r2SCAN run on BaZn2As2 (space group P-3m1, no. 164) finished: formation energy = -0.80 eV/atom
r2SCAN run on silver bifluoride (AgHF2) (space group P-6m2, no. 187) finished: volume = 13.1 Å³/atom
r2SCANh run on RaYZn7Sc15O32 (space group R3m, no. 160) finished: calculated band gap = 4.88 eV
r2SCAN run on MnNi3Al4 (space group R-3m, no. 166) finished: volume = 12.3 Å³/atom
r2SCAN run on RuTa4Te4 (space group P4/mcc, no. 124) (remark: the magnetic order is undecided) finished: net magnetic moment = 0.00 μB/atom
r2SCAN run on LiGeO2F (space group Pm) finished: formation energy = -2.31 eV/atom
r2SCAN+rVV10 run on AgCuWTe4 (space group I222, no. 23) finished: bulk modulus = 24 GPa
r2SCAN run on Ti2InBi (space group P4/nmm, no. 129) finished: density = 7.12 g/cm³, energy above competing phases = 218 meV/atom, cohesive energy = 3.55 eV/atom, states at Fermi level = 0.63 per eV per atom
r2SCAN run on Pd2ZnSi (space group P2_1, no. 4), (010) face finished: surface energy = 1.29 J/m2
vdW-DF-cx run on HfTe3 (space group P21/m), (102) surface (remark: perhaps lowered by a distortion) finished: surface energy = 0.36 J/m2
r2SCAN+rVV10 run on Ag2TiS3 (space group P31m, no. 157) finished: formation energy = -0.77 eV/atom
r2SCAN run on Ba32Y16CuO48F15 (space group Cm, no. 8) finished: volume = 18.8 Å³/atom
HSE06 run on BiP9 (space group P21/m) finished: formation energy = -0.01 eV/atom
r2SCAN+rVV10 run on Sm3AlO6 (space group P2_1/c, no. 14) finished: volume = 12.8 Å³/atom
r2SCAN run on MgAlTaWN4 (space group Pmn2_1, no. 31), (011) face (remark: may be polar) finished: surface energy = 2.92 J/m2
r2SCAN+rVV10 run on SbPO4 (space group P21/m) finished: formation energy = -2.07 eV/atom